DFT results

Q: What does rev-vdW-DF2 give for an ordered monolayer of the alcohol C18H38O (R-OH → RO* + H*, R = octadecyl, H* on a surface anion) on adsorbate-free monoclinic HfO₂(001) surface (2.53 molecules per nm², 2 per cell) (remark: not checked against measurements)?
A: The ΔE_rxn per molecule (vs uncoated surface + gas, negative if favourable) is -3.60 eV and the area-normalised energy of reaction between the uncoated substrate and the vapour (negative when exothermic) is -9.1 eV/nm².